| formula | symmetry | case | theory | remark | result |
|---|---|---|---|---|---|
| m-HfO2 | - | nitrogen substituting for oxygen, lowest-energy structure taken separately for each charge | r2SCAN | the supercell may bias an open shell's anisotropy; not checked against measurements | linear strain dependence of the formation energy under in-plane biaxial tension on (001), defect charge +2, Fermi level pinned at the valence band edge -31 meV/%; strain derivative of the defect formation energy under uniaxial tension along [100], charge state +2, Fermi level at the VBM 15 meV/% |
| InGaZnO4 | P2/m, monoclinic | nitrogen substituting for oxygen next to a vacant oxygen site, ordered cation sublattice, most stable configuration taken separately for each charge state | r2SCAN | the pair may not be bound; the supercell may bias an open shell's anisotropy; not checked against measurements | linear strain dependence of the formation energy under in-plane biaxial tension on (001), defect charge +2, Fermi level pinned at the valence band edge 40 meV/%; strain derivative of the defect formation energy under uniaxial tension along [100], charge state +2, Fermi level at the VBM -5 meV/% |
| α-Al2O3 | - | iridium substituting for aluminum, lowest-energy structure taken separately for each charge | HSE06 | the supercell may bias an open shell's anisotropy; not checked against measurements | linear strain dependence of the formation energy under in-plane biaxial tension on (001), defect charge +1, Fermi level pinned at the valence band edge -86 meV/%; strain derivative of the defect formation energy under uniaxial tension along [100], charge state +1, Fermi level at the VBM -30 meV/% |
| β-Si3N4 | - | magnesium substituting for silicon, lowest-energy structure taken separately for each charge | r2SCAN | the supercell may bias an open shell's anisotropy; not checked against measurements | linear strain dependence of the formation energy under in-plane biaxial tension on (001), defect charge -1, Fermi level pinned at the valence band edge -261 meV/%; strain derivative of the defect formation energy for uniaxial stress along [100] (tensile strain positive), charge state -1, E_F at the VBM, minimum over defect orientations -115 meV/%; max. dE_f/dε over orientations (uniaxial stress ∥ [100], tensile ε > 0, q = -1, E_F = E_VBM) -26 meV/% |